Calculated properties

With DFT (PBEsol), we obtain for Co2Ni3Ag (No. 123) (+0.75% biaxial strain in the (001) plane) a magnetic moment of 0.88 μB/atom.
Calculations on Fe2NiPd (No. 65) with MS0 yield a magnetic moment of 1.74 μB/atom.
With r2SCAN meta-GGA, we obtain for Ta2AlCo5 (No. 21) (+2.4% uniaxial strain along [100]) a magnetic moment of 0.49 μB/atom.
Calculations on GdIr2Si2 (I4/mmm) (-1% biaxial strain in the (001) plane) with LDA+U yield a magnetic moment of 0.00 μB/atom.
Calculations on ordered CuSn0.5Ge0.5O3 (No. 25) with HISS (remark: not the ground state) yield a magnetic moment of 0.20 μB/atom.
Calculations on HfVI6 (No. 12) with rVV10 yield a magnetic moment of 0.00 μB/atom.
With HSE06 hybrid DFT, we obtain for RuSeF (No. 156) a magnetic moment of 0.33 μB/atom.
With r²SCAN-L, we obtain for hexagonal iron germanide a magnetic moment of 0.72 μB/atom. In the lab, FeGe (B20, P213) shows a saturation moment per atom of 0.5 μB (bulk, field-saturated helimagnet).
Calculations on Co2FeAl (Fm-3m) (-0.75% uniaxial strain along [111]) with HSE06 hybrid DFT yield a magnetic moment of 1.26 μB/atom. When unstrained Co2FeAl (Fm-3m) is measured, the saturation moment per atom is 1.38 μB (at 4.2 or 5 K).
With PBEsol+SOC, we obtain for Ni2TaPO7 (No. 8) (remark: not the ground state) a magnetic moment of 0.36 μB/atom.
With HSE12s, we obtain for EuIrGe2 (No. 166) (remark: doubtful: it relaxed to a cell whose proportions differ from the given one's by over 8%) a magnetic moment of 1.74 μB/atom.
Calculations on TaVCo2Sb2 (No. 115) with DFT (PBEsol) yield a magnetic moment of 0.33 μB/atom.
Calculations on Cu2CrAlO4 (No. 12) with AM05 yield a magnetic moment of 0.00 μB/atom.
Calculations on Ta2Mn (No. 140) with MS0 yield a magnetic moment of 0.42 μB/atom.
With HISS, we obtain for YVOSe2 (No. 12) (at 10 GPa) a magnetic moment of 0.40 μB/atom.
Calculations on NiIr7 (No. 225) with mBEEF yield a magnetic moment of 0.31 μB/atom.
With HSE06 hybrid DFT, we obtain for BaMo2O4 (No. 74) a magnetic moment of 0.00 μB/atom.
Calculations on L12 MnPt3 (+0.8% biaxial strain in the (110) plane) with r²SCAN+rVV10 yield a magnetic moment of 1.16 μB/atom. As measured, unstrained MnPt3 (Cu3Au type, Pm-3m) has a saturation moment per atom of 1.03 μB (77 K).
Calculations on Ba2Cu2CoO2S2 (No. 139) (at 9 GPa) with DFT-LDA yield a magnetic moment of 0.19 μB/atom.
With rVV10, we obtain for VIn3O4Cl4 (No. 42) a magnetic moment of 0.17 μB/atom.
With HSE12s, we obtain for Ca2EuLa3Zn3In3 (No. 44) a magnetic moment of 0.60 μB/atom.
With OFR2, we obtain for Li3CoO4 (Cmmm) (remark: not the ground state) a magnetic moment of 0.25 μB/atom.
With TM, we obtain for β-cobalt pyroarsenate (at 15 GPa) a magnetic moment of 0.55 μB/atom.
With HSE06 hybrid DFT, we obtain for MoVTe4 (No. 187) (-3% uniaxial strain along [1-100]) a magnetic moment of 0.17 μB/atom.